crystal & symmetry & functional & remark & energy of mixing from InGa2As3 and AlGa2As3 in the Imm2 structure [meV/atom] \\
\hline
AlAs6Ga4In & Cm, monoclinic & PBE0 & doubtful: it includes the strain energy of another functional's geometry & 2.709 \\